First-principles data

LDA gives a sheet of 1T-PtSe2 [P-3m1] (2 layers) an electron affinity (EA) of 4.88 eV.